Computed values

Q: What does ωB97X-D3(BJ) give for gaseous SeO3 (name: selenium trioxide)?
A: The ZPVE is 0.259 eV.

Task: estimate the r2SCAN result for a N-site vacancy complexed with C incorporated on the N sublattice (V_{N}–C_{N}) in aluminum nitride (AlN) (charge state 0) (remark: such values missed their lab check).
Answer: initial-state N 1s core-level binding energy shift relative to the pristine crystal, averaged over 2 atoms at 2.7 Å from the defect center (lower value of 2 inequivalent site types at that distance) -0.04 eV, initial-state ΔE_B(N 1s) w.r.t. perfect crystal (one atom at r = 2.7 Å from defect center, higher-valued of 2 site types at this r) 0.10 eV, initial-state contribution to the N 1s XPS binding-energy shift from the pristine crystal, averaged over 2 atoms 3.4 Å from the defect centre 0.23 eV, initial-state chemical shift of the nitrogen 1s binding energy for one atom 3.7 Å from the centre of the defect, referenced to the perfect lattice 0.19 eV and initial-state contribution to the N 1s XPS binding-energy shift from the pristine crystal, averaged over 2 atoms 4.4 Å from the defect centre 0.22 eV